Computed values

With hybrid DFT (HSE06), we obtain for a Nb–N defect pair (Nb(Hf)–N(i)) in baddeleyite-type hafnium(IV) oxide (charge +1, spin 1/2, about C1 symmetry, nucleus: Hf with 6 O at 2.03 to 2.24 Å and 1 N at 2.21 Å, 2.21 Å from the atom with the most spin) (remark: hardly checked against measurements for such a metal; this charge is never the stable one; the isotropic part lacks core polarization) a hafnium-177 hyperfine interaction tensor eigenvalue closest to zero of 5.75 MHz, a principal component of A(¹⁷⁷Hf) with the second-largest magnitude of 6.31 MHz and a hafnium-177 hyperfine interaction tensor eigenvalue farthest from zero of 10.4 MHz.